First-principles data

crystal; symmetry; theory; remark; average nearest-neighbor distance at the 2-coordinate Mn site [angstrom]
H4MnO2Cl2; C2/m, no. 12; DFT (PBEsol); not the ground state; 2.090